Simulation summary

ZrNi3Ge4 in Pm; vdW-DF2; density of states within about 0.2 eV of the Fermi level 0.483 states/eV per atom
LiIn5S4Se4 in P-42m; OFR2; volume 26 Å³/atom
YTi2S4I in P4/mmm, -2% biaxial strain in the (001) plane; r2SCAN; density of states within about 0.2 eV of the Fermi level 0.614 states/eV per atom; energy relative to the unstrained cell 13.97 meV/atom; mean in-plane stress, positive in tension -4.210 GPa
CaSn2Te3 in P-3m1; mTASK; onset of strong absorption (10 per μm) 1.990 eV; reflectance at 589 nm 41.84 %; refractive index at 589 nm 4.594; extinction coefficient at 589 nm 0.550; refractive index at 193 nm 1.077; extinction coefficient at 193 nm 1.686
Ba2Lu2S5 in Ima2; PBEsol; mean electron effective mass 0.40 m_e
TaWAs2 in Imm2; MACE-MPA-0 (machine-learned potential); volume 17 Å³/atom
FeAu in P4/mmm; PET-OMat-S (machine-learned potential); volume 15 Å³/atom
K3OsS4 in I4/mmm, in the Rb3OsS4 lattice; r2SCAN; mean distance to the nearest neighbour 2.689 Å; mean distance from the K site to its first shell of neighbours 3.496 Å
PbZn4S3Se2 in I4mm; PBEsol; density of states within about 0.2 eV of the Fermi level 0.110 states/eV per atom
MnCo3 in P6_3/mmc; r2SCAN; formation energy 0.0 eV/atom
SrO in P63/mmc, +2% biaxial strain in the (11-20) plane; DD-r2SCANH; calculated band gap 5.5 eV; vs lab value: unstrained SrO (Fm-3m): band gap = 5.8 eV
Ir4Sb4SeS3 in R3; HSE06; lattice constant a 8.620 Å; lattice constant c 10.45 Å; density 10.60 g/cm³; mean distance to the nearest neighbour 2.484 Å